With PBE+D3(BJ), we obtain for In3GaSe3S [P3m1] a K0 of 29 GPa.
With PET-OMat-S (machine-learned potential), we obtain for AlInN2 [P4/mmm] a K0 of 187 GPa.
Calculations on fcc aluminium with DFT (PBEsol) yield a K0 of 83 GPa. When it is measured, the bulk modulus is 70 GPa.
Calculations on Ta4Co7Ag [C2/m] with EAM (force field) yield a K0 of 184 GPa.
Calculations on Sn2Ge5C [P3m1] with PET-OMat-S (machine-learned potential) yield a K0 of 54 GPa.
With GFN1-xTB (tight binding), we obtain for LiBi8InTe14 [P2/m] a K0 of 67 GPa.
Calculations on Ga2PAs [P3m1] (at the lattice parameters of In2PAs) with PET-OMat-S+D3(BJ) (machine-learned potential) yield a K0 of 19 GPa.
Calculations on Li4WO4 [I4/mmm] with MACE-MPA-0 (machine-learned potential) yield a K0 of 93 GPa.
Calculations on Sn4S7Se [R3m] with PET-OMAD-S+D3(BJ) (machine-learned potential) yield a K0 of 43 GPa.
Calculations on beta-HgS [F-43m] (on the lattice of CdS) with PET-OMat-S (machine-learned potential) yield a K0 of 58 GPa. In the lab, unstrained HgS (phase not stated) shows a bulk modulus of 68.6 GPa.
Calculations on Cd2Hg3S3Se2 [R3m] with Stillinger-Weber (force field) yield a K0 of 59 GPa.
Calculations on Ti5W3 [Im-3m] with EAM (force field) yield a K0 of 198 GPa.